When an In atom (bonded to 5 O; to 6 O without the defect; 3.65 Å from the defect) at an O vacancy (charge 0; the missing O was bonded to 2 In and 2 Zn; nearest metals In at 1.6 Å, In at 1.9 Å, Zn at 2.4 Å, Zn at 3.1 Å and Ga at 3.6 Å) in amorphous InGaZnO4 of low density (5.53 g/cm³) is calculated with r2SCAN (remark: such values missed their lab check, which had only other elements; a learned potential made the glass), the quadrupole coupling C_Q of ¹¹⁵In is -316 MHz and the field-gradient asymmetry η is 0.69.